Calculated properties

DD-RSH-CAM gives Al_i in molybdenite (MoS2) [P6_3/mmc, #194] (remark: a lower state may be missing; this method missed its lab check) a (+/2+) double donor level above the valence band of 0.39 eV and a (+/2+) double donor level below the conduction band of 1.07 eV.

DD-RSH-CAM predicts that F_O in orthorhombic HfO2 [Pca2_1, #29] (on the 4a site with 3 Hf + 1 O neighbours at a mean 2.21 Å) (remark: this method missed its lab check) has a (-/+) transition level above the valence band of 6.25 eV and a (-/+) transition level below the conduction band of 0.85 eV.